[DFT-r2SCAN] B20 CoSi (P213), (210) surface, no spin: work function φ = 4.89 eV [experiment: CoSi (P213): work function = 4.87 eV (polycrystal)]